r²SCAN predicts that cleavage through a sheet of Pt on Ta sites in the (10-10) plane of tantalum(III) nitride [P-6m2] (WC structure type, 2.95 Pt/nm² = 1 per 4 primitive 2D cells, no net cell charge, interplanar spacing at the cut 1.70 Å, terminations N and Ta on the two faces) (remark: not checked against measurements; r2SCAN probably overstates the clean faces' magnetism) has a rigid ΔW_sep per Pt atom (doped minus pure crystal) of -4.89 eV, an ideal cleavage strength (rigid separation) of 42.0 GPa and a peak traction change Δσ_max/σ_max,0 relative to the pure crystal of -33.3 %.

r²SCAN+rVV10 on r²SCAN geometries predicts that cleavage through a sheet of Pt on Rh sites in the (111) plane of elemental rhodium [Fm-3m] (Pt coverage 4.0 atoms nm⁻² or 1 per 4 primitive 1×1 cells, no net cell charge, cleavage through a 2.19 Å interlayer gap) (remark: not checked against measurements; r2SCAN probably overstates the clean faces' magnetism) has a rigid ΔW_sep per Pt atom (doped minus pure crystal) of -0.38 eV, a peak cohesive stress in unrelaxed cleavage, approximated by the stress at r2SCAN's peak-stress opening of 35.8 GPa and a relative change in peak traction compared with the pure crystal, estimated at the r2SCAN peak opening of -3.4 %.

PBEsol on rescaled r²SCAN geometries gives cleavage through a sheet of Pt on Ru sites in the (0001) plane of elemental ruthenium [P63/mmc] (Pt coverage 3.95 atoms nm⁻² or 1 per 4 primitive 1×1 cells, no net cell charge, cleavage through a 2.13 Å interlayer gap) (remark: not checked against measurements) a rigid ΔW_sep per Pt atom (doped minus pure crystal) of -0.86 eV, a peak cohesive stress in unrelaxed cleavage, approximated by the stress at r2SCAN's peak-stress opening of 39.9 GPa and a relative change in peak traction compared with the pure crystal, estimated at the r2SCAN peak opening of -5.2 %.